{"formula": "c-Si", "case": "Fe at an interstitial site, charge 0, spin 1, about Td symmetry, nucleus: Si with 4 Si at 2.35 to 2.36 Å, 4.52 Å from the atom with the most spin, mean of 12 alike", "xc": "PBEsol on HSE06 geometries", "remark": "the isotropic part lacks core polarization", "isotropic ²⁹Si hyperfine coupling a [MHz]": -2.50, "axial ²⁹Si hyperfine coupling b (A∥ = a + 2b) [MHz]": -0.58}